Calculated properties

Crystal; Space group; Case; Method; Remark; Result
WF6/α-Al2O3(1-102) adsorption system, bare surface; -; intact molecule, surface coverage 0.82 nm^-2; ωB97M-V//r2SCAN+rVV10; "not checked against measurements; partly dissociated, with a bond stretched by over 18%; a bond of the surface opens"; E_ad (negative values indicate attraction to the surface) -3.36 eV
bare rutile TiO2(110); -; ordered monolayer of the carboxylic acid C12H22O2 (R-COOH → RCOO* + H*, R = undec-10-enyl, H* on a surface anion); r2SCAN+rVV10 on rev-vdW-DF2 geometries; "not checked against measurements; sensitive to the slab's thickness; a small difference, which magnifies errors; at one density or more, protons moved, so the layer isn't quite the equation's product"; incremental reaction energy per added molecule (2.61 → 3.49 nm⁻², negative if exothermic) -2.2 eV
bare rutile SnO2(110); -; ordered monolayer of the carboxylic acid C12H22O2 (R-COOH → RCOO* + H*, R = undec-10-enyl, H* on a surface anion), 3.11 molecules per nm², 2 per cell; rev-vdW-DF2; sensitive to the slab's thickness; "number of gauche defects in the chains 0 per cell; average number of bonds to the surface 1.5 per molecule; average length of the bonds between the molecule's oxygen and surface tin 2.17 Å"
Mg1 Se2 Zn1; P-4m2, No. 115; manganese interstitial defect (Mn_i), atomically ordered alloy; r2SCAN+rVV10 with HSE06 band edges; a lower state may be missing; "highest stable charge state 2 e; minimum stable charge q_min 0.00 e"
bare NiSi (010) substrate (Pnma axes, b < a, c); -; "surface Ni atom (bonded to 5 Si, and to Cl and Nb of the adsorbate; 0.3 Å above the adsorbate-free surface's top heavy atom) beside reacted NbCl5 (split into Cl3Nb (on Ni and Si), Cl (on Si) and Cl (on Ni and Si)), surface coverage 0.89 nm⁻²"; RPBE ΔSCF on r2SCAN+rVV10 geometries; "its lab check passed, but had no case like this; the thin slab distorts; the surface is metastable, as it has a lower form; other products may be lower"; Ni 2p3/2 relative binding energy (substrate line set to zero) -0.90 eV
Cu; Fm-3m; adsorbed atomic P on the (100) surface, unreconstructed, with the step along [011], on the vicinal (9 -1 1) surface with terraces 11.4 Å wide, one P per 7.6 Å of step, with P at the step, bonded to 2 Cu of the step's foot, 2 Cu of the terrace and 1 Cu of the step's edge; RPBE on rescaled PBEsol geometries; not checked against measurements; relative energy ΔE with respect to the most favorable terrace site -0.02 eV
bare AlN(10-10); -; "surface N atom (bonded to 4 Al; 0.1 Å below the adsorbate-free surface's top heavy atom) beside reacted F2 (split into 2 × F (on Al)), coverage 1.08 per nm²"; r2SCAN ΔSCF on r2SCAN+rVV10 geometries; "its lab check passed, but had no case like this; other products may be lower"; "binding energy E_b of the nitrogen 1s level with respect to the vacuum level of the surface without adsorbates (calibrated to one measured line) 401.02 eV; N 1s relative binding energy (substrate line set to zero) -0.08 eV; initial-state N 1s chemical shift referenced to the substrate signal -0.36 eV; ΔBE_final(N 1s) vs. substrate peak 0.28 eV"
excess helium atom in a-Ta2N; -; single-cell value without ZPE, topmost saddle of the optimal percolation path, neighbors Ta (1.82 Å), Ta (2.05 Å), Ta (2.19 Å); PBEsol on rescaled r2SCAN geometries; "not checked against measurements; one hop may have a higher saddle; for H in metallic glasses such barriers are mostly above the measured ones; a learned potential made the glass"; permeation activation energy per atom relative to He gas 3.92 eV
c-Si; -; substitutional bromine (Br_Si), charge state +2, 1 unpaired electron, free-carrier scattering neglected; r2SCAN + T-matrix and Boltzmann transport; "this method missed its lab check on dopants that give free carriers; leaves out scattering by the defect's spin or reorientation; rough, as an atom is too loosely held to be harmonic"; "phonon thermal conductivity at 300 K and a defect density of 1 × 10¹⁷ cm⁻³ 163 W m-1 K-1; lattice component of the thermal conductivity at 300 K with 1 × 10¹⁸ defects per cm³ 154 W m-1 K-1; phonon thermal conductivity at 300 K and a defect density of 1 × 10¹⁹ cm⁻³ 117 W m-1 K-1; lattice thermal conductivity κ_L (300 K, 1e20 defects/cm³) 55.4 W m-1 K-1"
B1 MgO; -; magnesium vacancy defect (Vac_Mg), total spin moment of 2 μB in the 0 charge state and 1 μB in the -1 charge state; HISS; "the carrier changes its orbital on the way; such barriers missed their lab check, and real ones can be far lower"; nonradiative hole capture barrier in the Marcus approximation, charge state -1 before capture 0.01 eV
N at the [1-10]-tilt Σ3 (112) coherent twin boundary in body-centered cubic W; -; interstitially segregated, 8.13 solute atoms per square nanometre; r2SCAN + Landauer transport; "this method missed its lab check on pure metals' clean boundaries; may not be converged"; "excess specific resistance relative to the clean boundary 0.413 fΩ m²; specific resistance (resistance × area) 1.41 fΩ m²; 1 − T̄ (T̄ = mean electron transmission probability) 54.1 %; specific Landauer conductance (per unit area) 0.3844 ×10¹⁵ S/m²"
monoclinic HfO2; -; hafnium-site boron (B_Hf), q = +3, B relaxed off-site to a vacancy–interstitial-like geometry, no electron–phonon scattering, defect density 1e20 cm⁻³; PBEsol (partly with r2SCAN force constants) + T-matrix and Boltzmann transport; "the same calculation in r2SCAN missed its lab check on dopants that give free carriers; the defect's scattering is probably a little low; the host's anharmonic force constants fit less well than usual"; "average phonon-defect scattering rate at 1.5 THz due to force-constant changes only 17 ns⁻¹; average phonon-defect scattering rate at 2 THz due to force-constant changes only 65 ns⁻¹; average phonon-defect scattering rate at 3 THz due to force-constant changes only 140 ns⁻¹; average phonon-defect scattering rate at 4 THz due to force-constant changes only 130 ns⁻¹; average phonon-defect scattering rate at 6 THz due to force-constant changes only 140 ns⁻¹; average phonon-defect scattering rate at 8 THz due to force-constant changes only 170 ns⁻¹"
Al3 As4 In1; P-43m, No. 215; indium-site beryllium (Be_In), atomically ordered alloy; r²SCAN; -; Bader charge on Be for defect charge state q = -1 1.58 e
Al2O3 on (0001) Al0.25Ga0.75N; -; "Ga atom (bonded to 1 O at 1.88 Å, 2 N at 1.91 Å and 1 F at 1.92 Å; bonded to the added F; 0.8 Å into the Al0.25Ga0.75N from the interface at the Ga face (0001) of Al0.25Ga0.75N) at an N vacancy with added F (charge 0; 0.6 Å into the Al0.25Ga0.75N from the interface at the Ga face (0001) of Al0.25Ga0.75N) in a stack"; r2SCAN ΔSCF on HSE06 geometries; "atoms' shifts narrowly missed their lab check; one small model of the interface; the glass has partly ordered"; Ga 2p core-level shift (CLS) referenced to the same atom in the defect-free cell 0.61 eV
model 2 of the amorphous SiO2/amorphous InGaZnO4 heterostructure; -; "O atom (bonded to 1 H at 0.97 Å and 1 Si at 1.58 Å with an angle of 128°; bonded to the added H; 4.2 Å into the amorphous SiO2 from the interface) at an O vacancy with added H (charge +3; 4.6 Å into the amorphous SiO2 from the interface) in a stack"; r2SCAN ΔSCF on HSE06 geometries; "atoms' shifts narrowly missed their lab check; one small model of the interface; includes a wider rearrangement of the stack; atoms move off their sites; the passivant doesn't stay bonded at the defect; includes this model's interface dipole"; ΔBE(O 1s) vs. the interior mean of defect-free amorphous InGaZnO4 3.59 eV
cyclo[CH2CHCHCHCHCH]* decomposition to C6H6* and adsorbed atomic hydrogen on the (100) surface of iridium; -; -; harmonic transition-state theory on r2SCAN+rVV10//rev-vdW-DF2; the same calculation in rev-vdW-DF2 missed its lab check on barriers; "lg(k_fwd/s⁻¹) at 200 °C 8.3; lg(k_fwd/s⁻¹) at 300 °C 9.2; lg(k_fwd/s⁻¹) at 400 °C 9.8; log10 of the reverse rate constant in s⁻¹ at 300 °C, per site at unit coverages 0.8"
gaseous VMe4; -; name: tetramethylvanadium; binary-encounter-Bethe (BEB) theory on G0W0 levels//ωB97X-D3(BJ); not checked against measurements; "Maxwellian electron-impact ionization rate coefficient at T_e = 2 eV 5.5e-16 m³/s; Maxwellian electron-impact ionization rate coefficient at T_e = 3 eV 4.2e-15 m³/s; Maxwellian electron-impact ionization rate coefficient at T_e = 5 eV 2.6e-14 m³/s; Maxwellian electron-impact ionization rate coefficient at T_e = 10 eV 1.3e-13 m³/s"
Ga–O scission by 2 HF(aq) in the Ga(OH)2(H2O)-OGa(OH)2(H2O) cluster representing Ga2O3; -; 3 extra explicit H2O, [preassociated etchant] = 1 M, via initial coordination of the entering group to the metal; ωB97M-V/SMD//B3LYP-D4; "this method missed its lab check; the metal has fewer neighbors than in many solids, so may react far more easily than its film; the metal may hold too few waters; ωB97M-V's barriers on metals are below measured ones; forms with a further bridge, which can be much lower, were left out"; "gas-phase electronic component of the free-energy barrier at 25 °C 9.8 kJ/mol; contribution of implicit solvation to the free energy of activation at 25 °C 25.9 kJ/mol; vibrational zero-point term in the activation Gibbs energy at T = 25 °C -0.5 kJ/mol; thermal enthalpy component of the free energy barrier at 25 °C -3.1 kJ/mol; ΔG‡ − ΔH‡ at 25 °C (entropic term, −TΔS‡) 6.5 kJ/mol"
a-Ga-Zn-O (cation ratio Ga:Zn = 5:1); -; "Ga atom (bonded to 4 O and 1 H; to 4 O without the defect; 1.78 Å from the defect) at an O vacancy holding two H (charge 0; as two H on metals; the missing O was bonded to 3 Ga; nearest metals Ga at 1.7 Å, Ga at 1.9 Å, Ga at 2.0 Å, Ga at 3.2 Å and Zn at 3.2 Å)"; r²SCAN; "such values missed their lab check; a learned potential made the glass; includes a lasting rearrangement of the glass"; "nuclear quadrupole coupling constant C_Q of ⁷¹Ga 18.5 MHz; asymmetry parameter of the nuclear quadrupole interaction 0.56"
β-Si3N4(0001) surface terminated with 6.0 NH2 and 6.0 NH per nm²; -; "band of the Si-N stretch of NH2 bonded to Si (mixed with the motion of the slab's own bonds; the higher in wavenumber of 2 such; 2 modes per cell) at the reacting site after the step N-HfCl(NH2)2* + NH3 → N-Hf(NH2)3* + HCl (earlier: HfCl4 binds at N-H and loses Cl as HCl, then NH3 replaces the grafted group's Cl with NH2, releasing HCl (twice)), 1.5 nm² supercell"; GGA-PBEsol; "not checked against measurements; the product may have lower forms; less sure, as it couples to atoms that were held"; IR band intensity per simulation cell (electric field along the surface normal) 71 km/mol
homogeneous gas reaction in which Ti(CH3)3Br and Al(CH3)3 swap ligands to yield Ti(CH3)4 and Al(CH3)2Br; -; -; r2SCAN-D4//ωB97X-D3(BJ); not checked against measurements; heat of reaction ΔH at 298 K 32.6 kJ/mol
zinc-blende GaAs; F-43m; Si on Ga's site next to a vacancy of As, charge +1, spin 1/2, about Cs symmetry, nucleus: As with 1 Si at 2.39 Å and 3 Ga at 2.48 to 2.49 Å, 2.39 Å from the atom with the most spin, mean of 2 alike; DD-PBE0 on HSE06 geometries; this charge is never the stable one; "⁷⁵As nuclear quadrupole coupling constant 56.7 MHz; atomic spin population (Voronoi partitioning) 0.052 electrons"
bare bixbyite-type In2O3(111); -; ligand transfer O* + SOF2 → O-SOF* + F*, which hands F to a top In atom (originally bonded to 5 O), surface unit cell of 1.78 nm²; r2SCAN+rVV10; -; "F-In separation at the saddle point (bond formed in the reaction) 2.05 Å; S-O separation at the saddle point (bond formed in the reaction) 1.68 Å; sulfur-fluorine distance in the transition-state geometry, for the bond that breaks 2.23 Å; ν_imag of the transition state (lower bound) 261 1/cm"
ligand-exchange equilibrium [TeO(OH)2(H2O)] + C2H5NO2 ⇌ [TeO(C2H5NO2)(OH)2] + H2O in water; -; ligand, in any protonation state: glycinate; DLPNO-CCSD(T)/CBS//B3LYP-D4 plus ωB97M-V/SMD solvation with no outer waters; not checked against measurements, and ωB97M-V/SMD's mean absolute error on binding constants is 9.3 log units; log K at 25 °C 1.7